Ni$_3$Ho$_2$Si$_5$ (Ibam) by r2SCAN (remark: 4f levels left out) => calculated energy band gap 0.00 eV
ZnLa$_2$O$_4$ (Cmce) by G0W0 from r2SCAN => calculated minimum direct gap minus fundamental gap from G0W0, excluding exciton binding 0.00 eV
Zn2GeTe4 (I-4) by HSE06 => calculated smallest direct gap 1.17 eV, calculated band-gap energy (incl. SOC) 0.68 eV
In16SnGe7Te32 (I-4), (121) surface by r2SCAN (remark: may be polar) => γ$_{surf}$ 0.24 J m-2
In$_3$Au$_{10}$ (P6$_3$/m) by r2SCAN => mass density 16.18 g/cm^3, decomposition energy (negative if stable) -2 meV/atom, E$_{coh}$ per atom 3.32 eV/atom, density of states at the Fermi level 0.29 per eV per atom
BiYLa (P4/nmm) by r2SCAN => specific surface energy of the easiest face in its most favourable termination 0.57 J m-2, Φ (lowest-energy face, lowest-energy termination) 2.37 eV
Ge2Te3 (P-3) by r2SCAN+rVV10 => bulk elastic modulus 9 GPa
Ca2Pt2Sb (Immm) by r2SCAN => net magnetic moment μ 0.00 μ_B/atom
CsHg(NO3)Cl2 (P63/mmc) by r2SCAN+rVV10 (remark: or more) => hole effective mass in the heaviest direction 50 m_0
BiCa$_2$ (I4/mmm), face: (1 1 0) by r2SCAN+rVV10 => γ_(110) for the most stable termination 0.69 J m-2
Ir$_2$Fe (Immm), dilute Ru dopant by r2SCAN => solution energy of Ru -0.24 eV, solution energy of Ru at the solubility limit -0.15 eV, relaxation volume of the Ru solute 1.7 Å^3
Dy$_3$Sb$_2$Se (Immm) by r2SCAN+rVV10 => shear modulus 46 GPa, E 115 GPa